Computed values

According to HSE06, the (110) surface of Mg2TaN3 [C2/c] (5.0 Å film) has a calculated VBM–CBM gap of 2.87 eV. According to HSE06, the (110) SnWS$_3$Se surface [Imm2] (film thickness 5.1 Å) has a calculated VBM–CBM gap of 0.00 eV. According to HSE06+D3(BJ), an ultrathin sheet of calcium thorium bromide (CaThBr$_6$) [Pmma] (1L nanosheet) (remark: doubtful: a label or description may not fit the structure that was computed) has a calculated VBM–CBM gap of 3.27 eV. At the HSE06 level, Si4Se3S [C2] shows a calculated VBM–CBM gap of 0.63 eV. According to r2SCAN, MnCo$_4$Ru intermetallic [Amm2] has a calculated VBM–CBM gap of 0.00 eV. At the r2SCAN+rVV10 level, an ultrathin sheet of MnSeF [P3m1] (1L nanosheet) shows a calculated VBM–CBM gap of 0.00 eV. According to B1WC, Li$_3$SbO$_4$ (lithium orthoantimonate) [P2/c] has a calculated VBM–CBM gap of 4.95 eV. At the HSE06 level, Tl$_2$CSe$_2$S [Cc] shows a calculated VBM–CBM gap of 2.20 eV. According to PBEsol, HfIn2 [Cmmm] has a calculated VBM–CBM gap of 0.00 eV. At the HSE06 level, a (110)-oriented surface of Co$_4$Pt$_4$Ni intermetallic [I4/mmm] (film thickness 11.2 Å) shows a calculated VBM–CBM gap of 0.00 eV. According to HSE06, a (110)-oriented surface of strontium calcium zinc arsenide (SrCaZnAs$_2$) [Cmc2$_1$] (film thickness 8.2 Å) has a calculated VBM–CBM gap of 1.60 eV. According to MS0, cesium rubidium manganese iodide (CsRbMnI$_6$) [F$\bar{4}$3m] has a calculated VBM–CBM gap of 0.37 eV. According to LDA, the (11-20) surface of RbMgIrCl6 [P312] (6.3 Å film) has a calculated VBM–CBM gap of 0.66 eV. At the HSE06 level, the (100) ordered In$_{0.2}$Ga$_{0.8}$Sb surface [Imm2] (film thickness 6.6 Å) shows a calculated VBM–CBM gap of 0.61 eV. According to HSE03, the (101) surface of ThFe2Ge2 [I4/mmm] (7.5 Å film) has a calculated VBM–CBM gap of 0.00 eV. At the HSE06 level, Mg$_3$La$_4$Co$_2$ intermetallic [P2/m] shows a calculated VBM–CBM gap of 0.00 eV.